Calculated properties

r2SCAN+rVV10 run on MgAl2S4 (R-3m) finished: K0 = 43 GPa
r2SCAN+rVV10 run on monoclinic Sc₃RhS₆ (#15) finished: cell volume per atom = 19.9 Å^3/atom